hexagonal boron nitride, B_N-N_B complex, at the measured lattice, charge -1, spin 1/2, about C1 symmetry, nucleus: B with 3 N at 1.38 to 1.45 Å, 2.49 Å from the atom with the most spin
functional: HSE06
remark: this charge is never the stable one; in a test radical the isotropic part was over 25% off the all-electron value
smallest-magnitude principal value of the ¹¹B hyperfine tensor: 0.49 MHz
boron-11 HFC principal value (second largest in magnitude): -0.89 MHz
largest-magnitude principal value of the ¹¹B hyperfine tensor: 7.09 MHz
core polarisation term of the ¹¹B isotropic HFCC: -3.96 MHz